- FePt, (110) slab, about 8 Å thick, with Co for the outermost Fe: PBEsol net magnetic moment 1.45 μB/atom
- B2 FeCo: optB88-vdW net magnetic moment 2.25 μB/atom; vs experimental value: saturation moment per atom 2.4 μB (nearly complete atomic order)